DFT results

ZnMnGa4S8 (No. 81), temperature: 300; Boltzmann equation in PBEsol (remark: without scattering by spins); PBEsol-BTE ⟨κ_lat⟩ at 300 K: 9.96 W m⁻¹ K⁻¹; lattice thermal conductivity along the least conductive direction at 300 K (BTE, PBEsol): 8.88 W m⁻¹ K⁻¹; ratio of κph in the most conductive direction to that in the least conductive (300 K, Boltzmann equation, PBEsol): 1.36
SrMg2Sb2 (P-3m1), temperature: 300, grain: 20; Boltzmann equation in PBEsol; PBEsol-BTE ⟨κ_lat⟩ at 300 K: 6.41 W m⁻¹ K⁻¹; lattice thermal conductivity along the least conductive direction at 300 K (BTE, PBEsol): 6.29 W m⁻¹ K⁻¹; ratio of κph in the most conductive direction to that in the least conductive (300 K, Boltzmann equation, PBEsol): 1.03; phonon ⟨Γ/ω⟩ at 300 K (PBEsol, BTE): 1.05 %; interband tunnelling share of κ_lat at 300 K (Boltzmann equation, PBEsol functional): 1.17 %; average lattice thermal conductivity for a grain size of 20 nm at 300 K (BTE, PBEsol): 2.47 W m⁻¹ K⁻¹
Sc4Ti3O12 (No. 2), temperature: 300, grain: 20; Boltzmann equation in PBEsol; PBEsol-BTE ⟨κ_lat⟩ at 300 K: 3.35 W m⁻¹ K⁻¹; lattice thermal conductivity along the least conductive direction at 300 K (BTE, PBEsol): 2.94 W m⁻¹ K⁻¹; ratio of κph in the most conductive direction to that in the least conductive (300 K, Boltzmann equation, PBEsol): 1.35; phonon ⟨Γ/ω⟩ at 300 K (PBEsol, BTE): 4.89 %; interband tunnelling share of κ_lat at 300 K (Boltzmann equation, PBEsol functional): 30.64 %; average lattice thermal conductivity for a grain size of 20 nm at 300 K (BTE, PBEsol): 2.34 W m⁻¹ K⁻¹
zircon-type ScPO4 (I41/amd), temperature: 300, grain: 20; Boltzmann equation in PBEsol; PBEsol-BTE ⟨κ_lat⟩ at 300 K: 15.75 W m⁻¹ K⁻¹; lattice thermal conductivity along the least conductive direction at 300 K (BTE, PBEsol): 13.04 W m⁻¹ K⁻¹; ratio of κph in the most conductive direction to that in the least conductive (300 K, Boltzmann equation, PBEsol): 1.62; phonon ⟨Γ/ω⟩ at 300 K (PBEsol, BTE): 1.23 %; interband tunnelling share of κ_lat at 300 K (Boltzmann equation, PBEsol functional): 3.61 %; average lattice thermal conductivity for a grain size of 20 nm at 300 K (BTE, PBEsol): 7.11 W m⁻¹ K⁻¹